Simulation summary

compound, symmetry, method, result
tetragonal CrFeMgO4, #91, r2SCAN+U, field gradient Vzz (Cr) -0.67 ×10²¹ V/m²; field gradient's asymmetry (Cr) 0.53; quadrupole coupling size (Cr) 2.44 MHz; highest NQR line (Cr) 1.28 MHz
cubic K3P6N11, #213, r2SCAN meta-GGA, field gradient Vzz (P) 4.93 ×10²¹ V/m²; field gradient's asymmetry (P) 0.71
rhombohedral Ba8SbP3I4, #166, r2SCAN+rVV10, field gradient Vzz (Sb) 5.10 ×10²¹ V/m²; field gradient's asymmetry (Sb) 0.00; quadrupole coupling size (Sb) 66.9 MHz; highest NQR line (Sb) 20.1 MHz; field gradient Vzz (P) 1.18 ×10²¹ V/m²; field gradient's asymmetry (P) 0.57
orthorhombic Ti2HfGe, #63, r2SCAN meta-GGA, field gradient Vzz (Hf) -14.5 ×10²¹ V/m²; field gradient's asymmetry (Hf) 0.04; quadrupole coupling size (Hf) 1180 MHz; highest NQR line (Hf) 253 MHz; field gradient Vzz (Ge) -1.28 ×10²¹ V/m²; field gradient's asymmetry (Ge) 0.36
Sr3YFe2O9, P-3m1, r2SCAN+U, field gradient Vzz (Y) -3.76 ×10²¹ V/m²; field gradient's asymmetry (Y) 0.00; field gradient Vzz (Fe) 0.71 ×10²¹ V/m²; field gradient's asymmetry (Fe) 0.00
CrP, Pnma, r2SCAN meta-GGA, field gradient Vzz (Cr) -2.06 ×10²¹ V/m²; field gradient's asymmetry (Cr) 0.53; quadrupole coupling size (Cr) 7.45 MHz; highest NQR line (Cr) 3.90 MHz; field gradient Vzz (P) -2.38 ×10²¹ V/m²; field gradient's asymmetry (P) 0.46
double perovskite EuBa2SbO6, -, r2SCAN meta-GGA, field gradient Vzz (Ba) -0.193 ×10²¹ V/m²; field gradient's asymmetry (Ba) 0.00; quadrupole coupling size (Ba) 1.10 MHz; highest NQR line (Ba) 0.550 MHz; field gradient Vzz (Sb) -0.077 ×10²¹ V/m²; field gradient's asymmetry (Sb) 0.00
monoclinic CdPbK2F6, #14, r2SCAN meta-GGA, field gradient Vzz (Cd) 1.36 ×10²¹ V/m²; field gradient's asymmetry (Cd) 0.65
vanadomalayaite (VCaSiO5), -, r2SCAN+U, field gradient Vzz (Ca) 4.94 ×10²¹ V/m²; field gradient's asymmetry (Ca) 0.15; quadrupole coupling size (Ca) 4.87 MHz; highest NQR line (Ca) 1.04 MHz; field gradient Vzz (V) 2.88 ×10²¹ V/m²; field gradient's asymmetry (V) 0.96
monoclinic Y4SiSe2S, #10, r2SCAN meta-GGA, field gradient Vzz (Si) 0.19 ×10²¹ V/m²; field gradient's asymmetry (Si) 0.02; field gradient Vzz (S) -1.19 ×10²¹ V/m²; field gradient's asymmetry (S) 0.17; quadrupole coupling size (S) 2.00 MHz; highest NQR line (S) 1.01 MHz
monoclinic C10H15ClN4O4, #4, r2SCAN+rVV10, field gradient Vzz (Cl) 33.9 ×10²¹ V/m²; field gradient's asymmetry (Cl) 0.05; quadrupole coupling size (Cl) 67.0 MHz; highest NQR line (Cl) 33.5 MHz
triclinic ordered GeSe0.75S0.25, #2, r2SCAN+rVV10, field gradient Vzz (S) -6.67 ×10²¹ V/m²; field gradient's asymmetry (S) 0.02; quadrupole coupling size (S) 11.2 MHz; highest NQR line (S) 5.60 MHz
Ba4SrS5, Immm, r2SCAN+rVV10, field gradient Vzz (Sr) 2.28 ×10²¹ V/m²; field gradient's asymmetry (Sr) 0.80; quadrupole coupling size (Sr) 16.8 MHz; highest NQR line (Sr) 2.66 MHz
tetragonal Zn2AgPt, #123, r2SCAN meta-GGA, field gradient Vzz (Ag) 3.69 ×10²¹ V/m²; field gradient's asymmetry (Ag) 0.00; field gradient Vzz (Zn) -1.41 ×10²¹ V/m²; field gradient's asymmetry (Zn) 0.00; quadrupole coupling size (Zn) 4.15 MHz; highest NQR line (Zn) 1.25 MHz
rhombohedral TlRbB2Br8, #148, r2SCAN+rVV10, field gradient Vzz (Rb) 0.28 ×10²¹ V/m²; field gradient's asymmetry (Rb) 0.00; quadrupole coupling size (Rb) 0.919 MHz; highest NQR line (Rb) 0.460 MHz; field gradient Vzz (Tl) -7.60 ×10²¹ V/m²; field gradient's asymmetry (Tl) 0.00
monoclinic Ac2PbSi2S8, #9, r2SCAN+rVV10, field gradient Vzz (Pb) 19.6 ×10²¹ V/m²; field gradient's asymmetry (Pb) 0.79